A surface Co atom (bonded to 9 Co, and to 2 C of the adsorbate; 0.2 Å above the adsorbate-free surface's top heavy atom) beside intact adsorbed acetylacetone (enol) on bare Co(0001) (coverage 1.19 per nm²) was studied in r²SCAN on r²SCAN+rVV10 geometries, where its atoms-in-molecules (AIM) charge on Co in the ground state equals 0.07 e, its final-state partial charge on Co from Bader analysis, including the charge of the core hole equals -0.03 e, its site-resolved Co spin moment in the electronic ground state equals 1.44 μB and its Co local magnetic moment (spin part, with core hole) equals 0.28 μB.